aluminum nitride, nearest-neighbor Sc_Al–Vac_N pair, charge -2, spin 1/2, about C1 symmetry, nucleus: Al with 3 N at 1.95 to 1.98 Å, 2.77 Å from the atom with the most spin
functional: PBEsol on HSE06 geometries
²⁷Al quadrupolar coupling constant: -5.03 MHz
net spin within the atom's Voronoi cell: 0.164 electrons